Simulation summary

crystal & symmetry & theory & result \\
\hline
KRh$_2$As$_2$ & I4/mmm & r²SCAN & electrons per atom (filled shells, As 4p) 3.6; band centre from the Fermi level (filled shells, As 4p) -4.21 eV \\
PaOCl & C2/m & r²SCAN+rVV10 & theoretical least direct gap 0.25 eV; theoretical band gap with spin-orbit coupling 0.21 eV \\